Simulation summary

Within r2SCAN+rVV10, C10H8I2N2Ni [C2/c] (on the lattice of C10H8I2N2Pt) is found to have a mean distance to the closest neighbouring atom of 1.291 angstrom and a mean distance d_avg of the 2 nearest atoms from the Ni site of 1.931 angstrom.